Compound & Symmetry & Case & Theory & Remark & Result \\
\hline
Al$_3$Sc & No. 221 & aluminum vacancy (V$_{Al}$) diffusion, diffusion of a constituent element & optB86b-vdW on r2SCAN geometries & not checked against measurements; activation energies built on it missed their lab check & 3D migration barrier 0.93 eV \\
CH$_3$O* → CH$_3$* + O* on Rh(111) & - & - & harmonic transition-state theory on rev-vdW-DF2 & this method missed its lab check on barriers & log10 of the forward rate constant in s⁻¹ at 200 °C -0.5; log10 of the forward rate constant in s⁻¹ at 300 °C 1.9; log10 of the forward rate constant in s⁻¹ at 400 °C 3.6; log10 of the site-normalized backward rate constant in s⁻¹ at unit coverages, 300 °C -1.5 \\
AlRh & No. 221 & point defect Rh$_{i}$, (Rh-Rh)_Rh dumbbell interstitial, ~⟨101⟩ orientation & PBEsol + dilute-defect thermodynamics with r2SCAN vibrations & not checked against measurements & log₁₀ of the thermal-equilibrium defect concentration per lattice site at 400 °C at exact stoichiometry -48.0; base-10 logarithm of the equilibrium number of defects per lattice site at 400 °C in off-stoichiometric material with 0.2 at.% excess aluminum -54.0; base-10 logarithm of the equilibrium number of defects per lattice site at 400 °C in off-stoichiometric material with 0.2 at.% excess rhodium -42.1 \\
MeOH adsorbed on Ge(100)-(2×1), with one Cl on each dimer atom & - & not dissociated, surface concentration 0.78E14 cm-2 & r2SCAN+rVV10 & not checked against measurements & binding energy to the surface (negative if bound) -0.39 eV \\
reaction CHC* → CH* + C* on N-terminated ε-TaN(10-11) & - & - & rev-vdW-DF2 & this method missed its lab check & forward activation barrier from the adsorbed reactant 2.40 eV \\
Ru (0001), bare & - & reaction RuCpEt(CO)2 → Ru(C5H5)Et(CO)* + CO* (RuCpEt(CO)2 = dicarbonyl(cyclopentadienyl)(ethyl)ruthenium) at a full inhibitor layer of bis(dimethylamino)dimethylsilane (bound by SiMe2(NMe2)2 → SiC6H17N2* + ½ H2; 1.9 per nm²), in-plane cell area 1.57 nm² & r2SCAN+rVV10 & not checked against measurements; the inhibitors move aside, over an unknown barrier & reaction energy with the products still adsorbed, referenced to the separated reactants -0.79 eV \\
intermediate species in the vapor-phase ligand exchange of NbF$_5$ with AlI$_3$ producing NbF$_4$I and AlFI$_2$ & - & spin singlet, original and newly formed bonds coexisting & PBE0-D3(BJ)//ωB97X-D3(BJ) & not checked against measurements & enthalpy change from the free reactants at 298 K -95.9 kJ/mol \\
gaseous Co(C2Me2)(NO) & - & name: (2-butyne)(nitrosyl)cobalt & ωB97M-V//ωB97X-D3(BJ) & not checked against measurements; spin-contaminated & AEA 0.95 eV \\
HfF$_4$(100) surface & - & reaction HfI3* + F* + HI(g) → HfI4* + HF(g) at a top Hf atom (originally bonded to 6 F), 1.52 nm² slab cell & ωB97M-V//r2SCAN+rVV10 & not checked against measurements & reaction energy of the ligand's uptake 1.30 eV \\
bixbyite In$_2$O$_3$ & No. 206 & (N$_{O}$–F$_{i}$) defect complex, charge -1, spin 1/2, about C1 symmetry, nucleus: O with 4 In at 2.13 to 2.23 Å, 2.87 Å from the atom with the most spin & r2SCAN on HSE06 geometries & a lower, rearranged state exists; in a test radical the isotropic part was over 25% off the all-electron value & a$_{iso}$(¹⁷O) -10.6 MHz; axial component of the ¹⁷O hyperfine tensor, (A∥ − A$_{iso}$)/2 -8.04 MHz \\
OH-terminated amorphous InGaZnO$_4$ (6.9 OH nm⁻²) & - & surface Zn atom (bonded to 3 O, and to O of the adsorbate; 1.0 Å below the adsorbate-free surface's top heavy atom) beside the adsorbed product of the step O-Mg(C5H5)* + H2O → O-Mg(OH)* + CpH (earlier: MgCp2 binds at O-H and loses Cp as CpH), surface concentration Γ = 0.86 nm⁻² & HSE06 ΔSCF on r2SCAN+rVV10 geometries & its lab check passed, but had no case like this; one small patch, and a learned potential made the glass; the surface is metastable, as it has a lower form; its calibration, in a metal, may not carry over; the product may have lower forms & Zn 2p3/2 XPS peak position on a binding-energy scale zeroed at the adsorbate-free surface's vacuum level and calibrated with one measured line 1025.88 eV \\
CrBr$_3$⁺ + Br dissociation pathway of isolated CrBr$_4$⁺ & - & - & ωB97M-V//ωB97X-D3(BJ) & not checked against measurements; the double hybrid and the other functionals disagree; unsure, as CCSD(T) disagrees; a ground state's spin is unsure; spin-contaminated & dissociation energy D_0 1.54 eV \\